(111) surface of iridium with 25% of its fcc hollows occupied by oxygen in a 2×2 superstructure, F atom (bonded to C; one of 2 alike) of intact adsorbed CF3, coverage 0.98 per nm² by r2SCAN+rVV10 (remark: a bond of the surface opens) → bond length d(F-C) 1.32 Å, z coordinate relative to the highest non-hydrogen atom of the slab without adsorbate 2.8 Å
bare MgO(100) surface, F atom (bonded to C, and to Mg of the surface) of intact adsorbed hexafluoroacetylacetone (enol), coverage 0.71 per nm² by r2SCAN+rVV10 (remark: at best metastable, as a reacted form is lower; a bond of the surface opens) → bond length d(F-C) 1.37 Å, adsorbate–surface F–Mg bond length 2.26 Å, z coordinate relative to the highest non-hydrogen atom of the slab without adsorbate 2.3 Å